Formula  Space group  Theory  Average Sb-site bond length (3 nearest neighbors) [Å]
Sb  C2/m  r2SCAN+D3(BJ)  2.912